First-principles data

- amorphous SiO₂ film surface with an areal OH density of 4.1/nm², reaction [C2H3O2]* + Hf(OtBu)4 → OtBu* + [C2H3O2]Hf(OtBu)3 (Hf(OtBu)4 = tetrakis(tert-butoxo)hafnium) at a full inhibitor layer of acetic acid (bound by AcOH + OH* → C2H3O2* + H2O; 3.4 per nm²), less one molecule per cell,, 1.45 nm² surface unit cell, gas-phase pressure of 10 Pa: transition-state theory on rev-vdW-DF2//r2SCAN+rVV10 (remark: not checked against measurements; one patch of a glass that a learned potential made; the slab has a lower form; with estimated vibrations) log10 of the rate constant from the adsorbed state in s⁻¹ at 250 °C 2.8